Computed values

| compound | space group | case | method | cell volume per atom [Å³ per atom] |
|---|---|---|---|---|
| orthorhombic TiSi2O6 | C222 | at 12 GPa | PET-OMAD-S (machine-learned potential) | 14 |